First-principles data

Task: estimate the RPBE at r²SCAN's lattice result for the H interstitial in GaN (defect charge -1, point group C3v).
Answer: mean separation of the defect's hydrogen atom from 3 neighbouring gallium atoms 1.841 angstrom